InGaZnO4 in the amorphous state, Ga atom (bonded to 4 O; 2.60 Å from the defect) at interstitial H (charge -1; as a hydroxyl; nearest metals Zn at 2.2 Å, Ga at 2.4 Å, Ga at 2.6 Å, In at 2.7 Å and Ga at 3.1 Å) by LAK on r²SCAN geometries (remark: such values missed their lab check; a learned potential made the glass; the structure isn't a minimum in HSE06; metals trap two of the electrons, and in HSE06 such forms are almost never as stable as charge +1; includes a lasting rearrangement of the glass) → C_Q (e²qQ/h) of ⁷¹Ga -10.8 MHz
amorphous In-Ga oxide (In:Ga = 1:2), Ga atom (bonded to 5 O; to 6 O without the defect; 3.96 Å from the defect) at an O vacancy holding one H (charge -1; as H on metal; the missing O was bonded to 2 In and 1 Ga; nearest metals Ga at 1.5 Å, In at 2.0 Å, In at 2.4 Å, Ga at 3.0 Å and Ga at 3.4 Å) by LAK on r²SCAN geometries (remark: such values missed their lab check; a learned potential made the glass; metals trap two of the electrons, and in HSE06 such forms are almost never as stable as charge +1) → C_Q (e²qQ/h) of ⁷¹Ga 25.3 MHz
amorphous In-Ga-Zn oxide (In:Ga:Zn = 1:3:6), Ga atom (bonded to 4 O; 3.40 Å from the defect) at interstitial H (charge +1; as a hydroxyl; nearest metals Zn at 2.5 Å, Zn at 2.5 Å, Zn at 2.5 Å, In at 2.6 Å and Zn at 3.1 Å) by HSE06 on r²SCAN geometries (remark: such values missed their lab check; a learned potential made the glass) → C_Q (e²qQ/h) of ⁷¹Ga -17.0 MHz
amorphous indium gallium zinc oxide with an atomic ratio of In:Ga:Zn = 2:2:1, Ga atom (bonded to 4 O; 3.94 Å from the defect) at interstitial H (charge -1; as a hydroxyl; nearest metals Zn at 2.5 Å, In at 2.6 Å, In at 2.6 Å, Zn at 2.9 Å and Ga at 3.0 Å) by HSE06 on r²SCAN geometries (remark: such values missed their lab check; a learned potential made the glass; metals trap two of the electrons, and in HSE06 such forms are almost never as stable as charge +1; includes a lasting rearrangement of the glass) → C_Q (e²qQ/h) of ⁷¹Ga -18.5 MHz
Ga2O3 in the amorphous state, Ga atom (bonded to 5 O; 3.21 Å from the defect) at interstitial H (charge -1; as a hydroxyl; nearest metals Ga at 2.4 Å, Ga at 2.5 Å, Ga at 2.5 Å, Ga at 2.6 Å and Ga at 2.9 Å) by LAK on r²SCAN geometries (remark: such values missed their lab check; a learned potential made the glass; metals trap two of the electrons, and in HSE06 such forms are almost never as stable as charge +1) → C_Q (e²qQ/h) of ⁷¹Ga -7.6 MHz
amorphous In-Ga-O with In:Ga = 1:1, Ga atom (bonded to 4 O at 1.84 to 1.90 Å), defect-free, quenched sample 4 by r²SCAN with semicore states (remark: such values missed their lab check; a learned potential made the glass; the sign means little, as η is near 1) → C_Q (e²qQ/h) of ⁷¹Ga 7.5 MHz
amorphous In-Ga-Zn oxide (In:Ga:Zn = 1:3:2), Ga atom (bonded to 4 O; to 6 O without the defect; 2.21 Å from the defect) at an O vacancy holding one H (charge -1; as H on metal; the missing O was bonded to 2 In, 1 Ga and 1 Zn; nearest metals In at 2.0 Å, In at 2.2 Å, Ga at 2.2 Å, Zn at 2.3 Å and Ga at 3.5 Å) by r2SCAN (remark: such values missed their lab check; a learned potential made the glass; metals trap two of the electrons, and in HSE06 such forms are almost never as stable as charge +1) → C_Q (e²qQ/h) of ⁷¹Ga 31.3 MHz, η (EFG) 0.21
amorphous Ga-Zn-O with Ga:Zn = 5:1, Ga atom (bonded to 5 O at 1.89 to 2.16 Å), defect-free, quenched sample 2 by HSE06 on r²SCAN geometries (remark: such values missed their lab check; a learned potential made the glass) → C_Q (e²qQ/h) of ⁷¹Ga -12.2 MHz